Calculations on Y₃MnAl₃Ge₂ in P6̄2m with hybrid DFT (HSE06) (remark: not the ground state) yield a net magnetic moment μ of 0.4 μ_B/atom.

With HSE12, we obtain for IrCuZnGa (100) in I4̄m2 (film 3.8 angstroms in thickness) a calculated VBM–CBM gap of 0.0 eV.

With DFT (PBEsol), we obtain for CaYTeSe in R3m a volume per atom of 26 Å³ per atom.

With DFT (PBEsol), we obtain for AgAl₇ (112̄0) in R3̄m (film 4.3 angstroms in thickness) a DOS near E_F (about ±0.2 eV) of 0.427 states/eV per atom.

With r2SCAN+SOC, we obtain for a Sn substitutional on In (Sn_{In}) in SrPtAuIn in R3m (1 of 8 replaced) (remark: doubtful: the average over energy may be far from the value at the Fermi level itself, and can even change the other way) a DOS near E_F (about ±0.4 eV) of 0.395 states/eV per atom.

Calculations on a Re substitutional on Cu (Re_{Cu}) in stannite-type copper zinc germanium selenide (1 of 8 replaced) with MACE-MPA-0+D3(BJ) (machine-learned potential) yield a substitution energy E_sub of 3.2 eV.

With r2SCAN+D3(BJ), we obtain for V₃Mo₃Si₂ (101̄0) in R32 (film 3.9 angstroms in thickness) a work function Φ of 4.2 eV.

With DFT (PBEsol), we obtain for FeCo2Si2 in Pmma a volume per atom of 11 Å³ per atom.

With hybrid DFT (HSE06), we obtain for As substituting for P in KH2CoPO5 in Pmn21 (1 in 4) a substitution energy E_sub of 4.0 eV.

Calculations on a Cr substitutional on W (Cr_{W}) in ζ-Fe2N-type ditungsten carbide (1 of 16 replaced) with DFT (r2SCAN) yield a DOS near E_F (about ±0.4 eV) of 0.500 states/eV per atom.

With r2SCAN+SOC, we obtain for a W substitutional on Ca (W_{Ca}) in CaCuO₂ in P4/mmm (with 12.5% tungsten) a DOS near E_F (about ±0.4 eV) of 0.303 states/eV per atom.

Calculations on a P substitutional on Te (P_{Te}) (site 2 of 5) in La₄SbTe₇ in P4̄m2 (1 of 14 replaced) with DFT (r2SCAN) yield a DOS near E_F (about ±0.4 eV) of 0.183 states/eV per atom.